Computed values

r2SCAN predicts that a Br<sub>F</sub> center in alpha-aluminum trifluoride (R-3c) has a Br–F nearest-neighbour bond length for charge +3 of 2.04 Å, a Br dopant offset from the lattice site at q = +3 of 1.45 Å, a Br–F nearest-neighbour bond length for charge +2 of 2.05 Å, a Br dopant offset from the lattice site at q = +2 of 1.18 Å, a Br–Al nearest-neighbour bond length for charge +1 of 2.43 Å and a Br dopant offset from the lattice site at q = +1 of 0.84 Å.